Calculated properties

12.5 cation% Ce-substituted m-phase ZrO<sub>2</sub> (P21/c) with sequential dopant filling of contiguous cation layers stacked along the a direction of the polar phase, variable-cell relaxation to zero stress, Zr<sub>28</sub>Ce<sub>4</sub>O<sub>64</sub> supercell; r2SCAN+rVV10; Z*(Ce), mean: 5.53 e; Z*(Zr), mean: 5.36 e; Z*(O), mean: -2.69 e
diffusion of subsurface H toward the Si-terminated ZrSi<sub>2</sub>(021) surface, axes c < a < b, 1.6 H atoms/nm², from its most stable site 2.58 to 5.16 Å deep to that up to 2.58 Å deep, no tunneling; RPBE + harmonic transition-state theory on rescaled rev-vdW-DF2 geometries and vibrations (remark: not checked against measurements); lg(k/s⁻¹) at 200 °C: 11.1; lg(k/s⁻¹) at 300 °C: 11.4; lg(k/s⁻¹) at 400 °C: 11.7
reaction Rh(Cp)* + O* → Rh(cyclo[CCHCHCHCH])* + OH* on Rh(100); r2SCAN+rVV10//rev-vdW-DF2 (remark: this method puts whole depositions too far uphill; an adsorbate's ring lies on the surface, and has nearly left its metal); Δ<sub>r</sub>E for separately adsorbed species: -0.28 eV
rhombohedral lanthanum aluminium oxide, Gd<sub>Al</sub>, each chemical potential set to the energy per atom of the pure element; rev-vdW-DF2 with HSE06 band edges (remark: not converged with the cell's size; the guest's 4f shell is frozen; not checked against measurements); formation energy with the Fermi level at midgap: 3.05 eV; ground-state defect charge for E<sub>F</sub> − E<sub>V</sub> = E<sub>g</sub>/2: 0.00 e
halite-structure MgO with 1 Nb plus 3 Li on the Mg sublattice, 16 formula units per cell, lowest arrangement found, stress-free, space group Fmm2, pseudocubic axes a ≤ b ≤ c; DFT (LDA) (remark: the same calculation in PBEsol on the r2SCAN+rVV10 structure missed its lab check); electronic dielectric constant along a: 3.45; b-axis optical permittivity: 3.45; clamped-ion dielectric constant in the c direction: 3.45
m-hafnium(IV) oxide, In<sub>Hf</sub>–In<sub>Hf</sub> center, charge -1, spin 1/2, about C1 symmetry, nucleus: O with 2 Hf at 2.01 to 2.04 Å and 1 In at 2.22 Å, 2.74 Å from the atom with the most spin; DD-PBE0 on HSE06 geometries (remark: this charge is never the stable one); Fermi contact hyperfine coupling a<sub>iso</sub> of ¹⁷O: -4.82 MHz; anisotropic ¹⁷O hyperfine coupling constant b (A∥ = a + 2b): -6.91 MHz; ¹⁷O C<sub>Q</sub>: 0.70 MHz; spin-up minus spin-down electron count in the atom's Voronoi cell: 0.038 electrons
InGaZnO<sub>4</sub> in the amorphous state, one Ne atom, site of lowest insertion energy in one supercell, nearest atom of the unperturbed glass 2.53 Å from its center, tightest contact Ne–O 2.62 Å; rev-vdW-DF2 on r2SCAN+rVV10 geometries (remark: not checked against measurements; a learned potential made the glass); energy of solution from the gas phase (negative if energetically favourable): 0.22 eV
cubic scandium sesquioxide in Ia-3, no. 206, Al<sub>Sc</sub>, Sc site surrounded by 6 O atoms averaging 2.12 Å away, m<sub>tot</sub>(q = +1) = 1 μB, m<sub>tot</sub>(q = 0) = 0 μB, q = +1 not in its ground-state configuration; DFT-HSE06 (remark: such energies were too low in their lab check); classical (Franck-Condon) emission energy for radiative electron capture at charge +1: 3.94 eV; vertical photoionization energy for hole emission from charge state +1: 1.77 eV
elementary step CH<sub>3</sub>CH<sub>2</sub>CH<sub>2</sub>CH<sub>2</sub>* + * → CH<sub>3</sub>CH<sub>2</sub>CH<sub>2</sub>CH* + H* on Ir(100); harmonic transition-state theory on optB88-vdW//rev-vdW-DF2 (remark: the same calculation in rev-vdW-DF2 missed its lab check on barriers); log10(k<sub>1</sub>/s⁻¹), forward step, T = 200 °C: 11.1; log10(k<sub>1</sub>/s⁻¹), forward step, T = 300 °C: 11.5; log10(k<sub>1</sub>/s⁻¹), forward step, T = 400 °C: 11.8; log10 of the reverse reaction rate per site in s⁻¹ at unit coverages and 300 °C: 7.7
ordered Hf<sub>0.5</sub>Zr<sub>0.5</sub>O<sub>2</sub> in Pc, no. 7, Co<sub>Hf</sub>, polar orthorhombic phase, Hf and Zr in alternate (001) planes, charge -3, spin 1, about C1 symmetry, nucleus: Zr with 7 O at 1.97 to 2.29 Å, 3.15 Å from the atom with the most spin; DFT-HSE06 (remark: hardly checked against measurements for such a metal; the isotropic part is numerically unsure by about 3 MHz; the isotropic part lacks core polarization); zirconium-91 principal hyperfine coupling (smallest in magnitude): -0.23 MHz; ⁹¹Zr hyperfine interaction tensor eigenvalue of second-largest magnitude: -2.69 MHz; ⁹¹Zr principal hyperfine coupling constant of largest magnitude: -2.80 MHz
bare (10-10) face of AlN, C atom (bonded to H and 2 C, and to Al of the surface; one of 2 alike) of adsorbed HfCp(NMe2)3 (with a ligand detached from its metal), surface coverage 0.59 nm⁻²; PBEsol ΔSCF on r2SCAN+rVV10 geometries (remark: not checked against measurements; partly dissociated, with a bond stretched by over 18%; at best metastable, as a reacted form is lower); C 1s XPS chemical shift vs. C bonded to H, 2 C and Hf in the free HfCp(NMe2)3 molecule: -0.45 eV
extra O atom at an interstitial site near the amorphous HfO<sub>2</sub>/amorphous InGa<sub>3</sub>Zn<sub>2</sub>O<sub>8</sub> interface, at a depth of 3.1 Å in amorphous HfO<sub>2</sub> from interface 1, bonded to 1 Hf + 2 O for q = +2 and to 4 Hf for q = -2; DFT-r2SCAN (remark: one site in one model; the glass itself may hold the carrier; includes a wider rearrangement of the stack; the defect moves or rebonds away from this site; not converged with the cell's size; its depth differs with its charge; the same calculation in HSE06 missed its lab check); Fermi level above the amorphous InGa<sub>3</sub>Zn<sub>2</sub>O<sub>8</sub> VBM at which charge states 0 and -2 have equal formation energy: 1.21 eV
zinc monosulfide (ZnS) in P6<sub>3</sub>mc, no. 186, WZ, [2-1-10] tension, other σ<sub>ij</sub> = 0; DFT-r2SCAN; initial modulus of elasticity: 96 GPa
alpha-Al2O3 in R-3c, C on O's site next to Si on Al's site, charge +1, spin 1, about C1 symmetry, nucleus: O with 4 Al at 1.85 to 1.99 Å, 2.66 Å from the atom with the most spin; DFT-HSE06; smallest-magnitude principal value of the ¹⁷O hyperfine tensor: -4.64 MHz; ¹⁷O principal hyperfine coupling constant (middle by magnitude): -4.82 MHz; ¹⁷O principal hyperfine coupling constant (largest in magnitude): -17.2 MHz; A<sub>iso</sub>^core(¹⁷O): 3.15 MHz
zirconium(IV) silicate (ZrSiO<sub>4</sub>) in I4<sub>1</sub>/amd, no. 141, N<sub>O</sub>, net spin moment: 1 μB for charge 0, 0 μB for charge -1; DFT-r2SCAN (remark: such barriers missed their lab check, and real ones can be far lower); classical electron capture barrier at charge 0 from the configuration coordinate diagram: 1.39 eV; Marcus barrier for electron capture in charge state 0: 1.28 eV; Marcus barrier for valence-band hole capture by the -1 charge state: 0.07 eV
Sc-substituted NbSi<sub>2</sub>(10-12) (Si-terminated, one Si → Sc, site depth 1.9 Å); r2SCAN+rVV10 on rescaled rev-vdW-DF2 geometries (remark: the same calculation in rev-vdW-DF2 missed its lab check on pure metals); E<sub>f</sub>(Sc_Si) with respect to solid Sc and Si: 1.53 eV; impurity segregation energy, E(this site) − E(same site type 4.1 Å deep): 0.22 eV
cubic gallium monophosphide, N<sub>P</sub>–V<sub>P</sub> center, charge +1, atom: N with 4 Ga at 1.96 to 2.09 Å, part of the defect; r2SCAN ΔSCF (remark: such values missed their lab check; one k-point can split like atoms by about 0.3 eV); ΔE<sub>B</sub>(N 1s) relative to N_P (q = 0): 0.43 eV; N 1s BE shift due to initial-state effects, relative to the N-on-P defect at q = 0: 0.45 eV; final-state screening term in ΔE<sub>B</sub>(N 1s) relative to N_P(q = 0): -0.02 eV
Mg on Hf's site near the interface of monoclinic HfO2(001) on amorphous SiO2, 1.2 Å from interface 2 on the m-HfO<sub>2</sub> side, 7-fold O-coordinated site; HISS (remark: one site in one model; involves a charge at which the stack's own anions bond to each other; the same calculation in HSE06 missed its lab check); effective electron correlation energy, U_eff, of the defect in charge state +1: -0.28 eV; effective electron correlation energy, U_eff, of the defect in charge state 0: 0.48 eV; effective electron correlation energy, U_eff, of the defect in charge state -1: 0.08 eV
amorphous Al2O3 on amorphous InGa3Zn2O8, Al atom (bonded to 4 O at 1.73 to 1.80 Å; 3.4 Å from the defect's centre; 2.3 Å into the amorphous Al2O3 from the interface) at an O vacancy (charge +2; 1.2 Å into the amorphous Al2O3 from the interface) in a stack; DFT-HSE06 (remark: one small model of the interface; includes a wider rearrangement of the stack; atoms move off their sites); ground-state Al partial charge from intrinsic atomic orbitals: 1.34 e
ligand exchange Sb(N(CH<sub>3</sub>)<sub>2</sub>)3 + Al(CH<sub>3</sub>)<sub>3</sub> → Sb(N(CH<sub>3</sub>)<sub>2</sub>)2(CH<sub>3</sub>) + Al(N(CH<sub>3</sub>)<sub>2</sub>)(CH<sub>3</sub>)<sub>2</sub> in the gas phase; transition-state theory with Eckart tunneling on PBE0-D3(BJ)//ωB97X-D3(BJ) (remark: not checked against measurements; overstated, as the saddle lies below the reactants); log10 rate constant (cm3 molecule-1 s-1, 100 °C, high-P limit): -14.5; log10 rate constant (cm3 molecule-1 s-1, 200 °C, high-P limit): -14.9; log10 rate constant (cm3 molecule-1 s-1, 300 °C, high-P limit): -15.0; log10 rate constant (cm3 molecule-1 s-1, 400 °C, high-P limit): -15.1
(101) facet of SiO<sub>2</sub> in the α-cristobalite phase capped with 4.9 OCH<sub>3</sub> per nm², reacted aniline (split into C7H9N (with CH3 from the slab, with no bond to the surface) and H (on O)), surface coverage 0.61 nm⁻²; r2SCAN on r2SCAN+rVV10 geometries (remark: other products may be lower); ΔVL on adsorption with respect to the adsorbate-free substrate: 0.15 eV
bilayer of GaSe-type GaInTe2 (Te-In-Ga-Te from the bottom) on GaSe-type GaInTe2 (Te-Ga-In-Te from the bottom) in AbbA AccA stacking, site order: bottom to top, uppercase = anion; optB86b-vdW (remark: not checked against measurements; sensitive to the choice of valence shells); E − E(AbbA BaaB): 95.76 meV per unit cell; spacing of the atomic planes bounding the van der Waals gap: 4.084 Å
Mg-Ti co-doped wurtzite AlN with 16.7% Mg and 16.7% Ti on the cation sites, ε = +1% (biaxial), (0001) film, Al<sub>32</sub>Mg<sub>8</sub>Ti<sub>8</sub>N<sub>48</sub> SQS supercell, collective wurtzite-to-wurtzite inversion via the layered-hexagonal geometry; r2SCAN+rVV10; mean displacement of the anion sublattice relative to the cation sublattice: 1.079 Å; path-averaged effective charge of an anion: -3.05 e
amorphous 3:2:1 indium-gallium-zinc oxide, Ga atom (bonded to 4 O; to 5 O without the defect; 3.70 Å from the defect) at an O vacancy (charge +2; the missing O was bonded to 3 In; nearest metals In at 2.0 Å, In at 2.3 Å, In at 2.4 Å, Ga at 3.1 Å and Ga at 3.4 Å); DFT-r2SCAN (remark: not checked against measurements; a learned potential made the glass; without the cell's charged background, about 0.2 eV higher per unit of positive charge; with the core hole its sign may differ); initial-state ΔBE(Ga 1s) vs. the Ga mean in the defect-free film: -0.38 eV; initial-state gallium 1s core-electron binding energy minus that of the same atom without the defect: -0.35 eV
gaseous Si(SiH3), name: (silyl)silicon; G0W0@ωB97X-D3(BJ)//ωB97X-D3(BJ) (remark: not checked against measurements); E<sub>B</sub> of occupied level 1 (numbered from the HOMO, degenerate levels grouped): 8.0 eV; E<sub>B</sub> of occupied level 2 (numbered from the HOMO, degenerate levels grouped): 9.0 eV; E<sub>B</sub> of occupied level 3 (numbered from the HOMO, degenerate levels grouped): 9.4 eV; E<sub>B</sub> of occupied level 4 (numbered from the HOMO, degenerate levels grouped): 12.6 eV; E<sub>B</sub> of occupied level 5 (numbered from the HOMO, degenerate levels grouped): 14.3 eV; E<sub>B</sub> of occupied level 6 (numbered from the HOMO, degenerate levels grouped): 15.1 eV
MFM capacitor at V = 0 (film: Pca21 Hf<sub>0.5</sub>Zr<sub>0.5</sub>O<sub>2</sub> (001), both electrodes: Mo (110)), 8 cation planes thick, ordered alloy, bcc Mo strained to fit the film, abrupt single-domain model, polarization counted from cubic fluorite, with Nb in place of the metal of the electrode's first plane at its top interface, at the bottom electrode; r2SCAN+rVV10 (remark: this method missed its lab check; includes any change in the interface's bonding); electron barrier change ΔΦ<sub>n</sub> upon polarization switching (away from the electrode minus toward it): -0.07 eV; eff. screening length: -0.006 Å
O vacancy near the SiO<sub>2</sub>/4H-SiC(11-20) interface, 3.2 Å into the amorphous SiO2 from interface 1, total charge 0, reaction: Si-Si + H2 → Si-H + H-Si; r2SCAN+rVV10 + transition-state theory with a kT/h prefactor (remark: one path at one site in one model; may include a change elsewhere in the stack; not checked against measurements); log10 k<sub>f</sub> (k<sub>f</sub> in s⁻¹, ZPE-corrected) at 125 °C: -21.0; log10 k<sub>f</sub> (k<sub>f</sub> in s⁻¹, ZPE-corrected) at 400 °C: -6.9; log10(k<sub>rev</sub>/s⁻¹) with zero-point energy correction at 125 °C: -19.8; log10(k<sub>rev</sub>/s⁻¹) with zero-point energy correction at 400 °C: -6.2
4H-carborundum in P6<sub>3</sub>mc, no. 186, vanadium at the silicon position paired with a carbon self-interstitial, 4H polytype, charge +1, spin 1, on the quasi-cubic site of Si, about C3v symmetry, nucleus: C with 1 C at 1.32 Å and 1 V at 1.75 Å, part of the defect, 1.75 Å from the atom with the most spin; r2SCAN on HSE06 geometries (remark: the ground state is unsure; in a test radical the isotropic part was over 25% off the all-electron value); isotropic HFCC for ¹³C: 22.3 MHz; ¹³C anisotropic hyperfine parameter b (A∥ = a + 2b): -9.40 MHz
disilicon dinitride oxide (Si<sub>2</sub>N<sub>2</sub>O) in Cmc2<sub>1</sub>, no. 36, C<sub>N</sub>–C<sub>N</sub> center, charge 0, spin 1, about C1 symmetry, nucleus: Si with 1 O at 1.63 Å, 2 N at 1.72 to 1.73 Å and 1 C at 1.80 Å, 3.55 Å from the atom with the most spin; DFT-HSE06 (remark: the isotropic part lacks core polarization); eigenvalue of A(²⁹Si) closest to zero: 17.9 MHz; ²⁹Si principal hyperfine coupling constant (intermediate in magnitude): 19.6 MHz; largest-magnitude principal component of A(²⁹Si): 20.4 MHz
trinickel aluminide (Ni<sub>3</sub>Al) in Pm-3m, no. 221, interstitial sulfur (S<sub>i</sub>) diffusion, exposed to S<sub>2</sub> at 1 bar, extrapolated from infinite dilution, ignoring compound formation; r2SCAN+rVV10 + harmonic transition-state theory on rescaled r2SCAN geometries and vibrations (remark: not checked against measurements; run without spin, though r2SCAN would give the crystal moments); log10 P (permeability in atoms/m/s, T = 100 °C): -13.9; log10 P (permeability in atoms/m/s, T = 400 °C): 0.3; log10 P (permeability in atoms/m/s, T = 800 °C): 6.9
amorphous 5:1:6 indium-gallium-zinc oxide, In atom (bonded to 4 O and 1 H; to 5 O without the defect; 1.87 Å from the defect) at interstitial H (charge -1; as H on metal; nearest metals Zn at 1.7 Å, In at 1.9 Å, Zn at 2.2 Å, Zn at 3.3 Å and In at 3.5 Å); HSE06 on r2SCAN geometries (remark: such values missed their lab check, which had only other elements; a learned potential made the glass; usually not the lowest form at this charge); ¹¹⁵In quadrupole coupling C_Q (eQV_zz/h): 356 MHz
methyl-terminated OSG (SiCOH) with Me/Si = 1.0 (Si<sub>22</sub>C<sub>22</sub>O<sub>33</sub>H<sub>66</sub> cell), reaction Si-CH3 + H2S → Si-SH + CH4 of one molecule with one Si-CH3 bond, at one 1.84 Å bond picked as typical, with the attacked Si bonded to O at 1.62, O at 1.63, O at 1.63 and C at 1.84 Å, and the leaving C to 3 H and 1 Si at angles of 111°, 111° and 111° to the bond, with the molecule beside it, before it reacts; r2SCAN+rVV10 (remark: the glass is a bond-switching model); Bader effective charge of the Si being attacked: 3.16 e; net atomic charge of the leaving C from Bader analysis: -0.72 e; Bader charge of the sulfur from the molecule: 0.02 e; Bader charge q(H) of the transferred atom: 0.03 e